bare Ru(0001) versus amorphous SiO2 with 4.1 Si-CH3 per nm², initial uptake of tricarbonyl(trimethylenemethane)ruthenium after the inhibitor (dimethylamino)trimethylsilane (100 Pa; a full layer wherever it stays), precursor at 10 Pa by transition-state theory on rev-vdW-DF2//r²SCAN+rVV10 (no better than guessing on published processes) (remark: this method missed its lab check on sticking probabilities; first steps on ideal surfaces, not a film's selectivity; one patch of a glass that a learned potential made; the slab may have a lower form; this approach missed its lab check on selectivity; uptake on Ru(0001) is rough; uptake on methylated SiO2 may be too low) -> log10 of the uptake rate on Ru(0001) over that on methylated SiO2 (150 °C) 0.4, log10 of the uptake rate on Ru(0001) over that on methylated SiO2 (250 °C) -0.3, log10 of the uptake rate on Ru(0001) over that on methylated SiO2 (350 °C) -0.8